Computed values

Formula  System  Method  Remark  ¹⁷⁷Hf Fermi contact hyperfine interaction [MHz]  Axial part (A∥ − A_iso)/2 of the ¹⁷⁷Hf hyperfine tensor [MHz]
m-HfO2  Be_Hf, charge -1, spin 1/2, about C1 symmetry, nucleus: Hf with 7 O at 2.03 to 2.24 Å, 2.24 Å from the atom with the most spin  PBEsol on HSE06 geometries  this charge is never the stable one; the isotropic part lacks core polarization  -9.19  -0.47